Computed values

PBE+D3(BJ) gives a two-dimensional structure of MoSSe [P63mc, No. 186] (1L) (remark: doubtful) an electron affinity of 3.6 eV.
PBE predicts that the (010) surface of orthorhombic MgGeN2 [Pna21] (6.7 Å film) has a mean nearest-neighbor separation of 1.872 Å, a slab thickness between the outermost nuclei of 5.343 Å and a smallest interatomic separation of 1.759 Å.
CHGNet 0.3.0+D3(BJ) (machine-learned potential) gives the (11-20) surface of Zn2SSe [R3m] (5.9 Å film) a specific surface energy of 0.6 J m⁻².
PBEsol predicts that ordered Sn0.25Si0.25Ge0.5 [R3m, No. 160] has a unit cell dimension a of 4.118 Å and a c-axis lattice parameter of 40.52 Å.
PBEsol gives the (010) B27 iron monoboride surface (4.4 Å thick film) a density of states within about 0.2 eV of the Fermi energy of 0.928 states/eV per atom, a spin polarisation near the Fermi level of -41.50 % and a maximum site-projected spin moment of 1.594 μB.
WC gives the (100) surface of Ru2CuAl6 [C2/m] (4.2 Å film) a vacuum work function of 3.4 eV.
r2SCAN predicts that KInTe2 [I4/mcm] has a direction-averaged hole mass mh (harmonic mean) of 0.637 mₑ.
PBEsol gives ordered Cd0.5Zn0.5Se0.75S0.25 [Fmm2, No. 42] an electron effective mass of 0.08 mₑ.
r2SCAN gives GeSiN2O [Cm, No. 8] a calculated widest gap in the density of states around EF of 3.969 eV and a calculated HOMO-LUMO energy gap ΔEHL of 3.969 eV.
PBE gives a neutral Sb-on-Al antisite (SbAl) (next to 1 As and 3 Sb) in ordered AlAs0.5Sb0.5 [R3m, No. 160] (28-site supercell) an average outward displacement of the defect's nearest neighbors of 0.271 Å and a largest atomic shift in the host crystal of 0.546 Å.
PBE predicts that MoReS4 [C2/m, No. 12] (remark: doubtful: it includes the strain energy of another functional's geometry) has an E_form of -0.6 eV/atom.
HSE06 gives a neutral Ga-on-In antisite (GaIn) (next to 3 As and 1 P) in ordered In0.6Ga0.4P0.6As0.4 [Cm, No. 8] (30-site supercell) a calculated widest gap in the density of states around EF of 0.795 eV and a calculated HOMO-LUMO energy gap ΔEHL of 0.795 eV.
HSE06@PBE predicts that the (110) β-yttrium pyrosilicate surface [C2/m, No. 12] (10.7 Å thick film) has an electron affinity of 1.7 eV.
PBE gives a neutral Mo vacancy defect (VMo) (site 4 of 4) in Nb3Mo5N8 [Pmm2, No. 25] (32-site supercell) a density of states within about 0.4 eV of the Fermi energy of 0.394 states/eV per atom.
r2SCAN predicts that the (010) orthorhombic AIS surface (8.2 Å thick film) has a mean nearest-neighbor separation of 2.445 Å, a slab thickness between the outermost nuclei of 7.100 Å and a smallest interatomic separation of 2.350 Å.
PBE predicts that In2PN [P-4m2, No. 115] has a G_Hill of 35.79 GPa, a Hill Young's modulus EH of 93.64 GPa, an enthalpy of mixing ΔH_mix from the F-43m end members InP and InN of 143.2 meV/atom, an isotropic Poisson ratio (VRH) of 0.308, a polycrystalline P-wave velocity of 4.856 km s⁻¹ and a transverse sound velocity vt of the polycrystalline aggregate of 2.557 km s⁻¹.
PBE predicts that the (010) ordered Ta0.5Nb0.5As0.5P0.5 surface [Imm2, No. 44] (5.1 Å thick film) (remark: doubtful: it includes the strain energy of another functional's geometry) has a specific surface energy of 2.6 J m⁻².
PBEsol gives Ti substituting for Ta (TiTa) in perovskite KTO (1-in-8 replacement) a substitution energy of 2.1 eV.
PBE predicts that the (010) LiBC5 surface [Amm2, No. 38] (11.5 Å thick film) has an electron affinity of 4.9 eV.
r2SCAN gives a neutral Ga-on-S antisite in In3GaSe3S [P3m1] (32-atom cell) (remark: doubtful: the moment doesn't fit the electron count, so bands are partly filled on this k-mesh) a cell spin magnetic moment of 0.778 μB and a maximum site-projected spin moment of 0.145 μB.
PBEsol gives a (010) thin film of CoFe (~10 Å slab cut parallel to {110} of the cubic parent structure, with Mn occupying the outermost Fe sites) a calculated electronic band gap of 0.0 eV.
HSE06 predicts that the (11-20) surface of HgZnSeTe [R3m] (8.6 Å film) has a calculated direct gap Eg,dir of 1.729 eV.
PBE+D3(BJ) gives Sn substituting for Ti (SnTi) in TiMoS2Te2 [P3m1, No. 156] (1-in-4 replacement) a substitution energy of 3.2 eV.
PBEsol gives a neutral O interstitial (O_i) in rock-salt cesium bromide (supercell of 32 atoms, under bromine-rich conditions) a formation energy of 0.9 eV.